## Au4Si [No. 20], (001)-oriented surface, t_film = 11.7 Å
DFT (r2SCAN) results
surface formation energy: 0.93 J/m²

## Na2LiCoH6 [No. 164], (11-20)-oriented surface, t_film = 10.0 Å
hybrid DFT (HSE06) results
surface formation energy: 0.40 J/m²

## Li2TeS3 [No. 14], (001)-oriented surface, t_film = 7.7 Å
SG4 results
remark: doubtful: it includes the strain energy of another functional's geometry
surface formation energy: 0.24 J/m²

## BaZn [No. 221], (110)-oriented surface, t_film = 5.6 Å
vdW-DF-cx results
remark: doubtful: it includes the strain energy of another functional's geometry
surface formation energy: 0.80 J/m²

## Sc3RhGa2 [P4/mmm], (110) surface, 7.0 Å film
PET-OMAD-S (machine-learned potential) results
surface formation energy: 1.37 J/m²

## YPdAuIn [No. 216], (110)-oriented surface, t_film = 4.8 Å
DFT (r2SCAN) results
surface formation energy: 1.00 J/m²

## LaY2Ni4Zn2 [C2/m], (010) surface, 4.1 Å film
SevenNet-0 (machine-learned potential) results
surface formation energy: 1.02 J/m²

## Au5CuSn6 [No. 162], (10-10)-oriented surface, t_film = 12.9 Å
SevenNet-0 (machine-learned potential) results
surface formation energy: 0.35 J/m²

## MgScS2 [No. 166], (11-20)-oriented surface, t_film = 7.2 Å
DFT (PBEsol) results
surface formation energy: 1.10 J/m²

## Sc5Ru4Rh [P4/mmm], (101) surface, 9.3 Å film
DFT (r2SCAN) results
surface formation energy: 2.34 J/m²

## Fe6PdNi5 [No. 65], (010)-oriented surface, t_film = 15.9 Å
EAM (force field) results
surface formation energy: 1.71 J/m²

## Pb2CdS3 [No. 63], (001)-oriented surface, t_film = 11.7 Å
DFT (r2SCAN) results
surface formation energy: 0.16 J/m²

## CaCuBi [No. 62], (010)-oriented surface, t_film = 9.2 Å
hybrid DFT (HSE06) results
remark: doubtful: it includes the strain energy of another functional's geometry
surface formation energy: 0.68 J/m²

## NbMoPt4 [Pmmm], (110) surface, 9.1 Å film
DFT (PBEsol) results
surface formation energy: 2.26 J/m²

## Cd4HgO5 [No. 87], (001)-oriented surface, t_film = 7.1 Å
DFT (r2SCAN) results
surface formation energy: 0.73 J/m²

## IrSiTe [No. 14], (001)-oriented surface, t_film = 8.7 Å
PET-OMAD-S+D3(BJ) (machine-learned potential) results
surface formation energy: 1.75 J/m²